Simulation summary

## Hf6NiAlSb(10-11) slab (P-6), non-spin-polarized
r²SCAN results
surface energy: 2.0 J/m²